| compound | case | functional | remark | carbon partial atomic charge (IAO scheme, ground state) [e] |
|---|---|---|---|---|
| SiO$_{2}$/4H-SiC(11-20) stack | C atom (bonded to 4 Si at 1.83 to 2.10 Å; 1.3 Å from the defect's centre; 0.7 Å into the 4H-SiC from the interface) at an O vacancy (charge 0; 0.6 Å into the amorphous SiO2 from the interface) in a stack | DFT-HSE06 | one small model of the interface | -1.06 |